{"compound": "Ti2AlC", "space_group": "P6_3/mmc", "system": "rhenium diffusing interstitially", "method": "r2SCAN", "magnetic moment of Re (in the lowest state) [μB]": 0, "relaxation volume (in the lowest state) [Å³]": 10.0, "shortest Re-Al distance (in the lowest state) [Å]": 2.40, "shortest Re-Ti distance (in the lowest state) [Å]": 2.63}
{"compound": "WSi2", "space_group": "I4/mmm", "system": "Re migration by the vacancy mechanism, on W's site, paired with a vacancy of W", "method": "r2SCAN", "remark": "a structure wasn't relaxed in its final electronic state", "magnetic moment of Re (at the transition state) [μB]": 0, "relaxation volume (at the transition state) [Å³]": 6.8, "shortest Re-Si distance (at the transition state) [Å]": 2.55, "shortest Re-W distance (at the transition state) [Å]": 3.13}
{"compound": "Ni2Al3", "space_group": "P-3m1", "system": "vacancy-mediated migration of rhenium, Ni-site substitutional–vacancy pair, vacancy also on the Ni site", "method": "r2SCAN", "magnetic moment of Re (at the transition state) [μB]": 0, "relaxation volume (at the transition state) [Å³]": 3.4, "shortest Re-Al distance (at the transition state) [Å]": 2.40, "shortest Re-Ni distance (at the transition state) [Å]": 2.87}